Computed values

jacobsite (Mn ferrite), start: HSE06 by spin-polarised G₀W₀@HSE06 (with PBEsol+U's spin-orbit coupling added) => fundamental gap from one-shot GW on top of HSE06 including spin–orbit effects 2.36 eV, conduction-band-edge exchange splitting ΔEex (G₀W₀/HSE06 + SOC) 2.07 eV, onset of unoccupied d states measured from EC (G0W0+SOC, HSE06 starting point) 0.00 eV